According to r²SCAN+U, Ca5MnO6 [C2/m] has a n(Mn 3d) per atom summed over filled states of 5.2, a barycentre of the filled part of the Mn 3d band referenced to the valence band edge Ev of -2.50 eV, a n(O 2p) per atom summed over filled states of 5.4 and a barycentre of the filled part of the O 2p band referenced to the valence band edge Ev of -2.16 eV.
At the r²SCAN level, tetragonal RbTl2PaF8 [#119] shows a n(Rb 4p) per atom summed over filled states of 6.0, a barycentre of the filled part of the Rb 4p band referenced to the valence band edge Ev of -7.69 eV, a n(Tl 6s) per atom summed over filled states of 1.9, a barycentre of the filled part of the Tl 6s band referenced to the valence band edge Ev of -1.46 eV, a n(Tl 6p) per atom summed over filled states of 0.4 and a barycentre of the filled part of the Tl 6p band referenced to the valence band edge Ev of -2.90 eV.
At the r²SCAN+rVV10 level, orthorhombic NaHgAs [#70] shows a n(Hg 5d) per atom summed over filled states of 9.9, a barycentre of the filled part of the Hg 5d band referenced to the valence band edge Ev of -7.17 eV, a n(As 4s) per atom summed over filled states of 1.8, a barycentre of the filled part of the As 4s band referenced to the valence band edge Ev of -10.33 eV, a n(As 4p) per atom summed over filled states of 4.4 and a barycentre of the filled part of the As 4p band referenced to the valence band edge Ev of -1.84 eV.
At the r²SCAN level, hexagonal BaRh2In [#194] shows a n(Ba 5p) per atom summed over filled states of 6.0, a barium 5p band centre (filled states only, Fermi level at zero) of -13.69 eV, a n(Rh 4d) per atom summed over filled states of 8.5, a rhodium 4d band centre (filled states only, Fermi level at zero) of -2.07 eV, a n(In 5s) per atom summed over filled states of 1.3 and an indium 5s band centre (filled states only, Fermi level at zero) of -6.06 eV.
According to r²SCAN, tetragonal Ca2Ni3AgAs4 [#115] has a n(As 4p) per atom summed over filled states of 4.1 and an arsenic 4p band centre (filled states only, Fermi level at zero) of -3.84 eV.
According to r²SCAN+rVV10, monoclinic Ba6RhO2 [#12] has a n(Ba 5p) per atom summed over filled states of 5.9, a barium 5p band centre (filled states only, Fermi level at zero) of -13.91 eV, a n(Rh 4d) per atom summed over filled states of 9.1, a rhodium 4d band centre (filled states only, Fermi level at zero) of -1.63 eV, a n(O 2p) per atom summed over filled states of 5.3 and an oxygen 2p band centre (filled states only, Fermi level at zero) of -3.49 eV.
At the r²SCAN level, rhombohedral Na2PbSnF6 [#146] shows a n(Sn 5p) per atom summed over filled states of 0.9, a barycentre of the filled part of the Sn 5p band referenced to the valence band edge Ev of -3.09 eV, a n(F 2p) per atom summed over filled states of 5.7 and a barycentre of the filled part of the F 2p band referenced to the valence band edge Ev of -3.25 eV.
At the r²SCAN+rVV10 level, Tl3Ba2NpS6 [C2/m] shows a n(Np 5f) per atom summed over filled states of 3.9, a barycentre of the filled part of the Np 5f band referenced to the valence band edge Ev of -1.09 eV, a n(S 3p) per atom summed over filled states of 4.7 and a barycentre of the filled part of the S 3p band referenced to the valence band edge Ev of -1.95 eV.
At the r²SCAN+rVV10 level, CrS6F2 [C2/m] shows a n(Cr 3d) per atom summed over filled states of 4.3, a barycentre of the filled part of the Cr 3d band referenced to the valence band edge Ev of -1.92 eV, a n(S 3p) per atom summed over filled states of 3.7, a barycentre of the filled part of the S 3p band referenced to the valence band edge Ev of -4.38 eV, a n(F 2p) per atom summed over filled states of 5.7 and a barycentre of the filled part of the F 2p band referenced to the valence band edge Ev of -5.48 eV.
According to r²SCAN, rhombohedral Ba2AuScO6 [#166] has a n(O 2p) per atom summed over filled states of 5.1 and a barycentre of the filled part of the O 2p band referenced to the valence band edge Ev of -1.77 eV.
According to r²SCAN, cubic VMnCoRu [#216] has a n(V 3d) per atom summed over filled states of 3.8, a vanadium 3d band centre (filled states only, Fermi level at zero) of -2.44 eV, a n(Mn 3d) per atom summed over filled states of 5.6, a manganese 3d band centre (filled states only, Fermi level at zero) of -2.69 eV, a n(Co 3d) per atom summed over filled states of 7.8 and a cobalt 3d band centre (filled states only, Fermi level at zero) of -2.37 eV.
According to r²SCAN, tetragonal SrFeIrAs2 [#119] has a n(Fe 3d) per atom summed over filled states of 6.7, an iron 3d band centre (filled states only, Fermi level at zero) of -3.15 eV, a n(Ir 5d) per atom summed over filled states of 8.1, an iridium 5d band centre (filled states only, Fermi level at zero) of -3.39 eV, a n(As 4s) per atom summed over filled states of 1.7 and an arsenic 4s band centre (filled states only, Fermi level at zero) of -12.02 eV.